Within r2SCAN+U, Na2MnU2(C2O4)6·4H2O (space group P-1, No. 2) is found to have a sizes of spin moments (with spin-orbit coupling, Mn) of 4.29 μB, a sizes of spin moments (with spin-orbit coupling, U) of 1.65 μB and a net spin moment (with spin-orbit coupling) of 8.81 μB per formula unit.
In2PaBr4Cl2 (space group C2/m, No. 12) was studied in r2SCAN+rVV10, where its sizes of spin moments (with spin-orbit coupling, Pa) equals 0.85 μB and its net spin moment (with spin-orbit coupling) equals 0.94 μB per formula unit.
Within r²SCAN, VPd2Au6 (space group C2/m, No. 12) is found to have a sizes of spin moments (with spin-orbit coupling, V) of 2.23 μB.
Within r²SCAN, Hf2CuAl3 (space group P63/mmc) is found to have a sizes of spin moments (with spin-orbit coupling, Hf) of 0.33 μB and a net spin moment (with spin-orbit coupling) of 1.16 μB per formula unit.
Li2Pb3PuS6 (space group C2/m, No. 12) was studied in r²SCAN, where its sizes of spin moments (with spin-orbit coupling, Pu) equals 3.86 μB.
Cs2CoAuI6 (space group Fmmm) was studied in r2SCAN+U+rVV10, where its sizes of spin moments (with spin-orbit coupling, Co) equals 2.37 μB and its sizes of spin moments (with spin-orbit coupling, Au) equals 0.16 μB.
Within r²SCAN, CsK2Yb(PO4)2 (space group P-3m1) is found to have a sizes of spin moments (with spin-orbit coupling, Yb) of 0.85 μB and a net spin moment (with spin-orbit coupling) of 0.92 μB per formula unit.
UAu2Al2 (space group P4/nmm, No. 129) was studied in r²SCAN, where its sizes of spin moments (with spin-orbit coupling, U) equals 2.48 μB.
Within r2SCAN+rVV10, NaTl3U2Te6 (space group C2/m, No. 12) is found to have a sizes of spin moments (with spin-orbit coupling, U) of 2.06 μB and a net spin moment (with spin-orbit coupling) of 3.85 μB per formula unit.
TiCo2Au (space group P4/mmm, No. 123) was studied in r²SCAN, where its sizes of spin moments (with spin-orbit coupling, Ti) equals 0.70 μB, its sizes of spin moments (with spin-orbit coupling, Co) equals 1.12 μB and its net spin moment (with spin-orbit coupling) equals 1.04 μB per formula unit.
PuTiF7 (space group P21) was studied in r2SCAN+U, where its sizes of spin moments (with spin-orbit coupling, Pu) equals 4.21 μB and its net spin moment (with spin-orbit coupling) equals 4.85 μB per formula unit.
BaPuF5 (space group P4/mmm, No. 123) was studied in r²SCAN, where its sizes of spin moments (with spin-orbit coupling, Pu) equals 4.36 μB.
Within r2SCAN+rVV10, K2ScNpS4 (space group P2/m) is found to have a sizes of spin moments (with spin-orbit coupling, Np) of 3.40 μB and a net spin moment (with spin-orbit coupling) of 3.87 μB per formula unit.
Cr2PdPt6 (space group C2/m) was studied in r²SCAN, where its sizes of spin moments (with spin-orbit coupling, Cr) equals 3.05 μB.
Within r²SCAN, Ce5Tl3 (space group I4/mcm) is found to have a sizes of spin moments (with spin-orbit coupling, Ce) of 1.17 μB and a net spin moment (with spin-orbit coupling) of 6.87 μB per formula unit.
Within r2SCAN+U, NiFeIrO6 (space group P-31c, No. 163) is found to have a sizes of spin moments (with spin-orbit coupling, Ni) of 1.59 μB, a sizes of spin moments (with spin-orbit coupling, Fe) of 3.85 μB, a sizes of spin moments (with spin-orbit coupling, Ir) of 0.58 μB, a sizes of spin moments (with spin-orbit coupling, O) of 0.17 μB and a net spin moment (with spin-orbit coupling) of 4.48 μB per formula unit.
Within r²SCAN, Nb5VW2 (space group I4/mmm, No. 139) is found to have a sizes of spin moments (with spin-orbit coupling, V) of 1.40 μB.
Within r²SCAN, low-temperature phase MnBi (space group P63/mmc, No. 194) is found to have a sizes of spin moments (with spin-orbit coupling, Mn) of 4.15 μB, a sizes of spin moments (with spin-orbit coupling, Bi) of 0.16 μB and a net spin moment (with spin-orbit coupling) of 4.00 μB per formula unit.
Within r2SCAN+rVV10, Ra2USe4 (space group Pbam, No. 55) is found to have a sizes of spin moments (with spin-orbit coupling, U) of 1.89 μB.
Within r²SCAN, HfCoPd2 (space group P4/mmm, No. 123) is found to have a sizes of spin moments (with spin-orbit coupling, Co) of 1.40 μB.
Fe4Ni5Pt4 (space group I4/m) was studied in r²SCAN, where its sizes of spin moments (with spin-orbit coupling, Fe) equals 3.26 μB, its sizes of spin moments (with spin-orbit coupling, Ni) equals 0.83 μB, its sizes of spin moments (with spin-orbit coupling, Pt) equals 0.36 μB and its net spin moment (with spin-orbit coupling) equals 17.84 μB per formula unit.
Eu2Cu(SO4)2(TeO3)2 (space group P-1, No. 2) was studied in r2SCAN+U, where its sizes of spin moments (with spin-orbit coupling, Eu) equals 5.96 μB, its sizes of spin moments (with spin-orbit coupling, Cu) equals 0.71 μB and its net spin moment (with spin-orbit coupling) equals 12.95 μB per formula unit.
VFeCoPt (space group Pmmm, No. 47) was studied in r²SCAN, where its sizes of spin moments (with spin-orbit coupling, V) equals 1.84 μB, its sizes of spin moments (with spin-orbit coupling, Fe) equals 2.79 μB, its sizes of spin moments (with spin-orbit coupling, Co) equals 1.41 μB and its net spin moment (with spin-orbit coupling) equals 1.89 μB per formula unit.
MnV5I12 (space group C2/m, No. 12) was studied in r2SCAN+U+rVV10, where its sizes of spin moments (with spin-orbit coupling, Mn) equals 4.64 μB, its sizes of spin moments (with spin-orbit coupling, V) equals 2.71 μB and its net spin moment (with spin-orbit coupling) equals 20.01 μB per formula unit.
Within r2SCAN+U, AcWO4 (space group C2/c, No. 15) is found to have a sizes of spin moments (with spin-orbit coupling, W) of 0.38 μB.
OsSe2Br12 (space group C2/m, No. 12) was studied in r2SCAN+rVV10, where its sizes of spin moments (with spin-orbit coupling, Os) equals 1.10 μB.
KScPuBr6 (space group P-31c, No. 163) was studied in r2SCAN+rVV10, where its sizes of spin moments (with spin-orbit coupling, Sc) equals 0.28 μB, its sizes of spin moments (with spin-orbit coupling, Pu) equals 5.13 μB and its net spin moment (with spin-orbit coupling) equals 5.86 μB per formula unit.
Sr2CuNpO6 (space group C2/m, No. 12) was studied in r²SCAN, where its sizes of spin moments (with spin-orbit coupling, Cu) equals 0.62 μB and its sizes of spin moments (with spin-orbit coupling, Np) equals 1.00 μB.
Within r2SCAN+rVV10, Cs2AgYbBr6 (space group Fm-3m, No. 225) is found to have a sizes of spin moments (with spin-orbit coupling, Yb) of 0.64 μB.
Cu2MnTe2 (space group F-43m, No. 216) was studied in r²SCAN, where its sizes of spin moments (with spin-orbit coupling, Mn) equals 4.25 μB.
Within r2SCAN+U, Fe3VSb2(PO4)6 (space group P1, No. 1) is found to have a sizes of spin moments (with spin-orbit coupling, V) of 1.54 μB and a net spin moment (with spin-orbit coupling) of 3.00 μB per formula unit.
RbTl2MnS4 (space group I-42m, No. 121) was studied in r2SCAN+rVV10, where its sizes of spin moments (with spin-orbit coupling, Mn) equals 3.34 μB.